DFT results

a-InGaZnO$_4$ with interstitial O, at a site where it rests at charge 0 as a peroxide ion, with O bonded to Ga at 2.04 Å, Zn at 2.16 Å, In at 2.27 Å, and O bonded to Ga at 2.06 Å, Ga at 2.15 Å, In at 2.42 Å, Fermi level at the conduction band minimum, against ½O2 by r²SCAN (remark: a learned potential made the glass; not checked against measurements, and a related check on crystals missed; one site in one model; includes a lasting rearrangement of the glass) -> formation energy (charge -2) -1.09 eV
Al(CH3)3I adsorbed on Al/Cu-terminated η2-CuAl(001) (axes b < c < a) by RPBE//rev-vdW-DF2 (remark: the same calculation in rev-vdW-DF2 missed its lab check) -> formation energy (against Al(s), CH4(g), HI(g) and H2(g)) 0.45 eV
Sn on Si's site near the interface of pseudomorphic Si0.75Ge0.25 on Si(001), 2.1 Å into the Si0.75Ge0.25 from interface 1, at a site bonded to 4 Si, Fermi level at the VBM of Si0.75Ge0.25, against grey Sn and Si by r²SCAN (remark: one site in one model; not checked against measurements) -> formation energy (charge 0) 0.61 eV
SiH$_2$CH$_3$ adsorbed on the PF$_3$-precovered (4.3 nm⁻²), Co/Si-terminated CoSi(100) surface, supercell area of 1.17 nm² by RPBE//rev-vdW-DF2 (remark: the same calculation in rev-vdW-DF2 missed its lab check on clean surfaces) -> formation energy (against CH4(g), SiH4(g) and H2(g)) 0.56 eV, change in adsorption energy from the clean surface (positive if weaker) 0.81 eV
interstitial H defect in the near-interface region of an amorphous Al$_2$O$_3$/monolayer MoS$_2$ stack, 0.3 Å into the monolayer MoS2 from interface 2, bonded to 1 O at charge +1, bonded to 1 S at charge -1, Fermi level at the VBM of monolayer MoS2, against H2 molecules by HISS (remark: one site in one model; not checked against measurements) -> formation energy (charge 0) 1.27 eV, formation energy (charge -1) 3.28 eV
oxygen interstitial defect in a-In-Zn-O, In/Zn = 2/1, mean over 5 sites with 2 In + 2 Zn around the defect's anion, Fermi level at the conduction band minimum, against ½O2 by HSE (remark: a learned potential made the glass; not checked against measurements, and a related check on crystals missed) -> formation energy (charge -2) -0.42 eV
an O vacancy near the interface of orthorhombic HfO2(100) on amorphous SiO2, 4.4 Å into the amorphous SiO2 from interface 1, at a site bonded to 2 Si, Fermi level at the VBM of orthorhombic HfO2, against O2 molecules by HISS (remark: one site in one model; not checked against measurements) -> formation energy (charge +1) 1.40 eV, formation energy (charge 0) 6.39 eV
SiHCl2 adsorbed on Si-terminated Mo3Si(110) precovered with 8.9 Si per nm², 1.35 nm² cell by rev-vdW-DF2 (remark: this method missed its lab check on clean surfaces) -> formation energy (against HCl(g), SiH4(g) and H2(g)) -2.48 eV, change in adsorption energy from the clean surface (positive if weaker) 0.37 eV
interstitial O near the interface of SiO$_2$ on the polar faces of 4H-SiC, 4.9 Å into the 4H-SiC from interface 2, the C face, (000-1), of 4H-SiC against SiO2, bonded to 1 C + 2 Si at charge +2, bonded to 3 Si at charge -2, Fermi level at the VBM of 4H-SiC, against O2 molecules by r²SCAN (remark: one site in one model; not checked against measurements) -> formation energy (charge +2) 1.29 eV, formation energy (charge +1) 0.85 eV, formation energy (charge 0) 0.66 eV, formation energy (charge -1) 3.58 eV, formation energy (charge -2) 5.35 eV
adsorbed C$_2$H$_5$ on the iridium (111) surface already bearing 1.9 methylcyclopentadienyl groups per square nanometer, supercell area of 1.61 nm² by RPBE//rev-vdW-DF2 (remark: the same calculation in rev-vdW-DF2 missed its lab check on clean surfaces) -> formation energy (against CH4(g) and H2(g)) 1.77 eV
oxygen interstitial defect in a-Ga-Zn-O, Ga/Zn = 1/1, at a site where it rests at charge 0 as a peroxide ion, with O bonded to Zn at 1.96 Å, Zn at 2.07 Å, and O bonded to Zn at 2.03 Å, Zn at 2.16 Å, Zn at 2.19 Å, Zn at 2.42 Å, Fermi level at the conduction band minimum, against ½O2 by HSE06 (relaxed in HSE06) (remark: a learned potential made the glass; not checked against measurements, and a related check on crystals missed; one site in one model; may include the glass's own relaxation; a lower form of another sort isn't counted) -> formation energy (charge -1) -0.33 eV
Ti(N(CH3)2)3Cp adsorbed on Si-terminated C54-TiSi2(111) precovered with 7.7 CH3 per nm², supercell area of 1.82 nm² by rev-vdW-DF2 (remark: this method missed its lab check on clean surfaces) -> formation energy (against Ti(N(CH3)2)3Cp(g)) -0.64 eV
SiH2I adsorbed on Ni/Si-terminated NiSi(111) precovered with 0.6 iPr-dad per nm², 1.54 nm² cell, iPr-dad: 1,4-diisopropyl-1,4-diazabutadiene by r²SCAN+rVV10//rev-vdW-DF2 (remark: the same calculation in rev-vdW-DF2 missed its lab check on clean surfaces) -> formation energy (against SiH4(g), HI(g) and H2(g)) -2.03 eV
an Al vacancy near the interface of Si3N4 on the polar faces of Al0.25Ga0.75N, 3.9 Å into the Al0.25Ga0.75N from interface 2, the N face, (000-1), of Al0.25Ga0.75N against Si3N4, at a site bonded to 4 N, Fermi level at the VBM of Al0.25Ga0.75N, against fcc Al by HISS (remark: one site in one model; a nearby site is lower; a lower state of another sort isn't counted; a hybrid's energy for a metal is a doubtful reference; not checked against measurements) -> formation energy (charge -2) 14.23 eV
CH$_2$ adsorbed on the Mo(321) surface precovered with 7.2 × 10^14 CH$_3$/cm², supercell area of 1.11 nm² by optB88-vdW//rev-vdW-DF2 (remark: the same calculation in rev-vdW-DF2 missed its lab check on clean surfaces; the search may have missed a lower arrangement of the layer) -> formation energy (against CH4(g) and H2(g)) 0.39 eV, change in adsorption energy from the clean surface (positive if weaker) 0.00 eV
Al(CH$_3$O)(CH$_3$) adsorbed on the ZrAl$_3$(110) surface, D0₂₃ structure, Al-terminated by RPBE//rev-vdW-DF2 (remark: the same calculation in rev-vdW-DF2 missed its lab check) -> formation energy (against Al(s), CH4(g), H2O(g) and H2(g)) 0.23 eV
HfH(NH2)CpCl2 adsorbed on Hf/N-terminated HfN(100) by RPBE//rev-vdW-DF2 (remark: the same calculation in rev-vdW-DF2 missed its lab check) -> formation energy (against Hf(s), CH4(g), HCl(g), NH3(g) and H2(g)) -0.33 eV
adsorbed CH$_2$OH on the rhodium (211) surface already bearing 1.7 methylcyclopentadienyl groups per square nanometer, supercell area of 1.78 nm² by RPBE//rev-vdW-DF2 (remark: the same calculation in rev-vdW-DF2 missed its lab check on clean surfaces; the layer has a lower arrangement that the search missed) -> formation energy (against CH4(g), H2O(g) and H2(g)) 1.57 eV
SiH$_3$ on Si-terminated tetragonal MoSi$_2$(112) with 6.5 CH$_3$ nm⁻² preadsorbed, supercell area of 1.24 nm² by RPBE//rev-vdW-DF2 (remark: the same calculation in rev-vdW-DF2 missed its lab check on clean surfaces; the surface itself rearranges; the layer has a lower arrangement that the search missed; may include a further rebuilding of the surface) -> formation energy (against SiH4(g) and H2(g)) 0.54 eV, change in adsorption energy from the clean surface (positive if weaker) 1.06 eV
interstitial H near the interface of SiO2 on Si0.75Ge0.25(001) strained to Si, 1.0 Å into the amorphous SiO2 from interface 2, bonded to 1 O at charge +1, bonded to 1 Si at charge -1, Fermi level at the VBM of Si0.75Ge0.25, against H2 molecules by HSE (remark: one site in one model; not checked against measurements) -> formation energy (charge +1) 0.69 eV, formation energy (charge -1) 2.02 eV
cyclo[CCHCHCHCH] adsorbed on Al-terminated Ni2Al3(10-11) by RPBE//rev-vdW-DF2 (remark: the same calculation in rev-vdW-DF2 missed its lab check) -> formation energy (against CH4(g) and H2(g)) 6.07 eV
an O vacancy near the interface of amorphous Y2O3 on amorphous SiO2, 0.2 Å into the amorphous SiO2 from interface 1, at a site bonded to 2 Si + 1 Y, Fermi level at the VBM of amorphous Y2O3, against O2 molecules by r²SCAN (remark: one site in one model; not converged with the cell's size; not checked against measurements) -> formation energy (charge +2) 4.36 eV
CH$_2$CH$_2$I adsorbed on the Ru(0001) surface precovered with 9.8 × 10^14 CO/cm², supercell area of 1.02 nm² by rev-vdW-DF2 (remark: this method missed its lab check on clean surfaces; an adsorbed state may be short-lived) -> formation energy (against CH4(g), HI(g) and H2(g)) 1.09 eV
near-interfacial Na_i defect in an a-Al$_2$O$_3$/a-InGaZn$_4$O$_7$ stack, 1.4 Å into the amorphous Al2O3 from interface 1, bonded to 6 O at charge +1, Fermi level at the VBM of amorphous InGaZn4O7, against bcc Na by HISS (remark: one site in one model; a hybrid's energy for a metal is a doubtful reference; not checked against measurements) -> formation energy (charge +1) -4.08 eV
near-interfacial O_i defect in an a-Al$_2$O$_3$/a-SiO$_2$ stack, 0.7 Å into the amorphous SiO2 from interface 2, bonded to 1 Al + 1 Si at charge +1, bonded to 1 Al + 1 Si at charge -2, Fermi level at the VBM of amorphous Al2O3, against O2 molecules by HSE (remark: one site in one model; not checked against measurements) -> formation energy (charge 0) 1.22 eV
interstitial Na near the interface of amorphous Al2O3 on amorphous InGa3Zn2O8, 1.5 Å into the amorphous InGa3Zn2O8 from interface 2, bonded to 5 O + 1 Zn at charge +1, Fermi level at the VBM of amorphous InGa3Zn2O8, against bcc Na by HISS (remark: one site in one model; includes a wider rearrangement of the stack; the defect moves or rebonds away from this site; a hybrid's energy for a metal is a doubtful reference; not checked against measurements) -> formation energy (charge +1) -4.83 eV
SiHI2 adsorbed on Ru/Si-terminated CsCl-type RuSi(110) precovered with 16.5 Ru per nm², supercell area of 0.97 nm² by RPBE//rev-vdW-DF2 (remark: the same calculation in rev-vdW-DF2 missed its lab check on clean surfaces; the program warned about an electronic state; an adsorbed state may be short-lived) -> formation energy (against HI(g), SiH4(g) and H2(g)) -1.79 eV, change in adsorption energy from the clean surface (positive if weaker) 0.37 eV
H interstitial near where pseudomorphic Al$_{0.25}$Ga$_{0.75}$As meets the (001) face of GaAs, 5.7 Å into the GaAs from interface 1, bonded to 1 As + 1 Ga at charge +1, bonded to 1 Ga at charge -1, Fermi level at the VBM of GaAs, against H2 molecules by r²SCAN (remark: one site in one model; its depth differs with its charge; not checked against measurements) -> formation energy (charge -1) 2.17 eV
atomic H adsorbed on Si-terminated IrSi(011) (axes b < a < c) precovered with 5.1 F per nm², supercell area of 1.57 nm² by r²SCAN+rVV10//rev-vdW-DF2 (remark: the same calculation in rev-vdW-DF2 missed its lab check on clean surfaces) -> formation energy (against H2(g)) -0.76 eV, change in adsorption energy from the clean surface (positive if weaker) -0.23 eV
CHOH on the Al/Ru-terminated (110) surface of RuAl by optB88-vdW//rev-vdW-DF2 (remark: the same calculation in rev-vdW-DF2 missed its lab check) -> formation energy (against CH4(g), H2O(g) and H2(g)) 0.98 eV
a-ZrO$_2$/a-SiO$_2$ interface with a nearby oxygen vacancy, 3.0 Å into a-ZrO$_2$ from interface 2, 4 Zr neighbors, E$_F$ = E$_{VBM}$(a-ZrO$_2$), O$_2$ molecule reference by HSE (remark: one site in one model; a lower structure may be missing; not checked against measurements) -> formation energy (charge +2) -3.81 eV
a-SiO$_2$/a-InGaZnO$_4$ interface with a nearby oxygen vacancy, 2-coordinated site (all Si) in a-SiO$_2$, 5.6 Å away from interface 1, E$_F$ at the top of the a-InGaZnO$_4$ valence band, μ set by molecular O$_2$ by HISS (remark: one site in one model; a lower state of another sort isn't counted; not converged with the cell's size; not checked against measurements) -> formation energy (charge +2) -2.45 eV